First-principles data

orthorhombic GeSe, In_Ge defect by HSE06 hybrid DFT → nearest-neighbour distance d_NN of In (neighbour: Se), charge +1 2.67 Å, In off-site displacement, q = +1 0.50 Å, nearest-neighbour distance d_NN of In (neighbour: Se), charge 0 2.72 Å, In off-site displacement, q = 0 0.30 Å, nearest-neighbour distance d_NN of In (neighbour: Se), charge -1 2.83 Å, In off-site displacement, q = -1 0.39 Å
2H-MoSe₂ in P6₃/mmc, In_Mo defect by HSE06 hybrid DFT → nearest-neighbour distance d_NN of In (neighbour: Se), charge 0 2.66 Å, In off-site displacement, q = 0 0.07 Å, nearest-neighbour distance d_NN of In (neighbour: Se), charge -1 2.66 Å, In off-site displacement, q = -1 0.07 Å, nearest-neighbour distance d_NN of In (neighbour: Se), charge -2 2.63 Å, In off-site displacement, q = -2 0.09 Å